## Ba₃MnSn₂O₉ [P-3m1]
r2SCAN+U results
Pugh's ratio B/G: 1.50
P-wave velocity VP: 6.55 km s⁻¹
transverse elastic wave velocity vt: 3.89 km s⁻¹
average speed of sound: 4.31 km s⁻¹
characteristic Debye temperature Θ: 541 K
κL,min: 1.4 W/(m·K)

## Sc₂AgAl [Fm-3m]
r²SCAN results
remark: metallic, and in good metals electrons carry most of the heat
Pugh's ratio B/G: 2.07
P-wave velocity VP: 5.47 km s⁻¹
transverse elastic wave velocity vt: 2.96 km s⁻¹
average speed of sound: 3.31 km s⁻¹
characteristic Debye temperature Θ: 363 K
κL,min: 0.86 W/(m·K)